Calculated properties

Crystal & Symmetry & Functional & Remark & Result \\
\hline
CoB4 & Pnnm & SevenNet-0 (machine-learned potential) & - & lowest optical phonon frequency at Γ (imaginary shown as negative) 92.53 1/cm \\
CoHfSi & F-43m, cubic & PBEsol & - & lowest optical phonon frequency at Γ (imaginary shown as negative) 195.3 1/cm \\
MoN$_4$TaW$_2$ & P3m1, trigonal & PBE & - & lowest optical phonon frequency at Γ (imaginary shown as negative) 80.65 1/cm \\
N$_4$Nb$_3$Ta & Imm2, orthorhombic & PET-MAD-S 1.6 (machine-learned potential) & - & lowest optical phonon frequency at Γ (imaginary shown as negative) 144.1 1/cm \\
HfZrN2 & P-6m2 & PET-OMat-S (machine-learned potential) & - & lowest optical phonon frequency at Γ (imaginary shown as negative) 144.5 1/cm \\
Al$_4$MoTi & C2/m, monoclinic & PET-OMAD-S (machine-learned potential) & - & lowest optical phonon frequency at Γ (imaginary shown as negative) 134.4 1/cm \\
Si$_2$TiZr & Pmn2$_1$, orthorhombic & SevenNet-0 (machine-learned potential) & - & lowest optical phonon frequency at Γ (imaginary shown as negative) 119.8 1/cm \\
S$_3$Sb$_4$Te$_3$ & C2/m, monoclinic & PET-OMAD-S (machine-learned potential) & - & lowest optical phonon frequency at Γ (imaginary shown as negative) 36.34 1/cm \\
CoNi$_2$Pd & C2/m, monoclinic & EAM (force field) & - & lowest optical phonon frequency at Γ (imaginary shown as negative) 115.0 1/cm \\
AgCl$_6$Cs$_2$Ga & P-3m1, trigonal & PBE & - & lowest optical phonon frequency at Γ (imaginary shown as negative) 35.23 1/cm; ⟨ε$_∞$⟩ 2.865; direction-averaged n(0) 1.693; extraordinary minus ordinary refractive index 0.068 \\
MgAl7 & R-3m & MEAM (force field) & - & lowest optical phonon frequency at Γ (imaginary shown as negative) 58.59 1/cm \\
SSb$_2$Te$_2$ & C2/m, monoclinic & PET-MAD-S 1.6+D3(BJ) (machine-learned potential) & - & lowest optical phonon frequency at Γ (imaginary shown as negative) -44.91 1/cm \\
Fe$_6$Mn & C2/m, monoclinic & SevenNet-l3i5 (machine-learned potential) & - & lowest optical phonon frequency at Γ (imaginary shown as negative) 132.6 1/cm \\
CuTi & P-6m2, hexagonal & PBE & - & lowest optical phonon frequency at Γ (imaginary shown as negative) 117.5 1/cm \\
CN$_4$Nb$_5$ & I4/m, tetragonal & PBE & - & lowest optical phonon frequency at Γ (imaginary shown as negative) 93.39 1/cm \\
SeTe$_4$Zn$_5$ & R3m, rhombohedral & Stillinger-Weber (force field) & - & lowest optical phonon frequency at Γ (imaginary shown as negative) 36.16 1/cm \\
Mo3Ge2Si4 & C2/m & PET-OMat-S (machine-learned potential) & - & lowest optical phonon frequency at Γ (imaginary shown as negative) 150.1 1/cm \\
AlGaSe$_3$ & Cm, monoclinic & PET-MAD-S 1.6+D3(BJ) (machine-learned potential) & - & lowest optical phonon frequency at Γ (imaginary shown as negative) 57.60 1/cm \\
Fe$_4$Ni$_3$ & C2/m, monoclinic & MACE-MPA-0 (machine-learned potential) & - & lowest optical phonon frequency at Γ (imaginary shown as negative) 34.44 1/cm \\
SeTe$_2$Zn$_3$ & P3m1, trigonal & PET-MAD-S 1.6 (machine-learned potential) & - & lowest optical phonon frequency at Γ (imaginary shown as negative) 43.15 1/cm \\
Mo$_5$Ti$_2$ & C2/m, monoclinic & EAM (force field) & - & lowest optical phonon frequency at Γ (imaginary shown as negative) 133.8 1/cm \\
NaCuCl2 & P3m1 & PBE & - & lowest optical phonon frequency at Γ (imaginary shown as negative) 22.49 1/cm \\
GaO$_3$Sc & C2/m, monoclinic & MACE-MPA-0 (machine-learned potential) & - & lowest optical phonon frequency at Γ (imaginary shown as negative) 95.41 1/cm \\
HfS$_2$Se$_2$Sn & P2/m, monoclinic & PBE+D3(BJ) & - & lowest optical phonon frequency at Γ (imaginary shown as negative) 40.31 1/cm \\
MnTiAsSb & P3m1 & MACE-MPA-0 (machine-learned potential) & - & lowest optical phonon frequency at Γ (imaginary shown as negative) 132.1 1/cm \\
Pb5SSe4 & Immm & SevenNet-l3i5 (machine-learned potential) & - & lowest optical phonon frequency at Γ (imaginary shown as negative) -38.75 1/cm \\
Cd$_2$Cl$_6$Hg & C2/m, monoclinic & LDA & - & lowest optical phonon frequency at Γ (imaginary shown as negative) 31.18 1/cm \\
MgO$_6$Sn$_5$ & Cm, monoclinic & PBE+D3(BJ) & - & lowest optical phonon frequency at Γ (imaginary shown as negative) 41.46 1/cm \\
GeSiTi$_2$ & P-6m2, hexagonal & PBEsol & - & lowest optical phonon frequency at Γ (imaginary shown as negative) 179.6 1/cm \\
CoFe$_2$Ni & I4/mmm, tetragonal & MEAM (force field) & doubtful: it relaxed to a cell whose proportions differ from the given one's by over 8% & lowest optical phonon frequency at Γ (imaginary shown as negative) 167.3 1/cm \\
Na2FeCdAs2 & P-4m2 & SevenNet-0 (machine-learned potential) & - & lowest optical phonon frequency at Γ (imaginary shown as negative) 41.92 1/cm \\
Br$_6$GeMg & R3, rhombohedral & SevenNet-0+D3(BJ) (machine-learned potential) & - & lowest optical phonon frequency at Γ (imaginary shown as negative) 51.43 1/cm \\